DFT results

1. CoSn2 [I4/mcm], Ti substituting for Co, 1 in 8: r2SCAN ΔE_sub -0.60 eV
2. V3Mo2Ru(110) [P4/mmm], slab thickness = 6.4 Å: PBEsol density of states N(E) averaged over approximately EF ± 0.2 eV 1.151 states/eV per atom
3. Nb2CSe2, N substituting for C in a sheet, 1 in 9: r2SCAN ΔE_sub -0.88 eV
4. CuC2N3 [Cmcm], point defect Ir_Cu, dopant: Ir, 25%: r2SCAN+D3(BJ) lattice constant a 3.109 Å, lattice parameter b 5.769 Å, lattice parameter c 16.18 Å, average distance from the dopant site to its 2 nearest neighbors 1.912 Å, relative change in volume per atom -6.073 %
5. Mg2ZrO4 [C2/m]: HSE06 smallest interatomic separation 1.959 Å
6. ordered Zn0.2Cd0.8Se [I-4]: HSE06 median ħω of optical transitions 6.169 eV
7. InPS2Se2(100) [C2], slab thickness = 14.7 Å: HSE06 electron affinity χ 4.03 eV
8. PtCu2 [P-3m1]: r2SCAN+SOC computed energy gap 0.00 eV
9. Sc2Rh4Pt2B [I4/mmm]: PBEsol volume 14.1 A^3/atom
10. Mo6SnSe8 Chevrel phase: r2SCAN density of states N(E) averaged over approximately EF ± 0.4 eV 0.436 states/eV per atom
11. RbNaHg2Br6 [R-3], (11-20) surface, 7.1 Å film: PBEsol+D3 (remark: doubtful: it includes the strain energy of another functional's geometry) γ_surf 0.23 J m⁻²
12. ScNi2Pt3 [Cmmm]: SCAN density of states N(E) averaged over approximately EF ± 0.4 eV 0.894 states/eV per atom